DFT results

When CaTaO3(OH) (space group Cm) is calculated with r2SCAN, static, by perturbation theory, the powder average of the second-order non-linear coefficient d at zero frequency is 5.12 pm/V and the largest zero-frequency second-harmonic coefficient d for co-polarized fields is 6.94 pm/V.

We ran r2SCAN, static, by perturbation theory on LaHgAlSe4 (space group Ama2) and found that its powder average of the second-order non-linear coefficient d at zero frequency is 14.59 pm/V and its largest zero-frequency second-harmonic coefficient d for co-polarized fields is 18.04 pm/V.

We ran r2SCAN, static, by perturbation theory on RbPbF3 (rubidium lead trifluoride) (space group R3m) and found that its powder average of the second-order non-linear coefficient d at zero frequency is 1.69 pm/V and its largest zero-frequency second-harmonic coefficient d for co-polarized fields is 3.08 pm/V.